DFT results

ZnSn₂MgTe₄ (P2/m)
functional: PBEsol
mean Zn-site bond distance (CN = 6): 2.903 Å